TiCo (space group Pnma), (100) surface, 5.2 Å film
functional: r²SCAN+rVV10
surface energy σ: 2.74 J/m2

Hg3Zn5S5Se3 (space group P3m1, no. 156), Se-site I (next to 4 Hg), 1 of 9 replaced
functional: HSE
remark: doubtful
total spin moment per cell: 0.500 μB
maximum site-projected spin moment: 0.038 μB